compound; space group; system; functional; remark; result
LaRuNi; Imma, no. 74; -; PET-OMat-S (machine-learned potential); -; atomic volume 17.8 Å^3/atom
AlB2N3; Imm2, no. 44; at 8 GPa; BEEF-vdW; -; atomic volume 7.2 Å^3/atom
Sc3Ru2Pt; Cmmm; on the lattice of Sc3Ru2Ni; DFT (PBEsol); -; electron-phonon resistivity at 300 K 4.8 micro-ohm cm
LaRh2Cu4; I4/mmm, no. 139; -; r2SCAN+SOC; -; heat of formation -0.20 eV/atom
Cd5Ag; P-6m2, no. 187; -; mBEEF; -; atomic volume 20.5 Å^3/atom
HRhS2; Pmn21, no. 31; biaxially strained by +1% in the (010) plane; r2SCAN+D3(BJ); without LO-TO splitting; highest Γ-point phonon frequency 2610 1/cm
RuTiAl; I4mm; -; AM05; doubtful: it includes the strain energy of another functional's geometry; heat of formation -0.57 eV/atom
Zr2Pd3Ag; P4mm; -; AM05; -; atomic volume 17.1 Å^3/atom
AgGa3As2Se2; P-4m2; -; r2SCAN+D3(BJ)-ATM; -; hole effective mass mh* harmonically averaged over directions 0.158 mₑ
Ca2Mg2SiGe5; Pm; -; r2SCAN meta-GGA; -; "mean density of states in a window of roughly ±0.4 eV centred on EF 0.191 states/eV per atom; highest zone-center phonon frequency of the computed cell 351.8 1/cm; formation energy referenced to the Pmn21 phases of CaMgSi3 and CaMgGe3 -17.82 meV atom⁻¹"
MgIn2SnAs4; I-42m, no. 121; biaxially strained by +0.5% in the (001) plane; HSE06 hybrid DFT; -; "calculated direct gap Eg,dir 0.793 eV; energy difference ΔE with respect to the unstrained lattice 0.326 meV atom⁻¹; ⟨σ∥⟩ (tension positive) 0.370 GPa"
Sr2Li2CoO2S2; I4/mmm, no. 139; uniaxial strain ∥ [001]: +1.5%; MACE-MPA-0 (machine-learned potential); doubtful: it relaxed to a cell whose proportions differ from the given one's by over 8%; atomic volume 16.3 Å^3/atom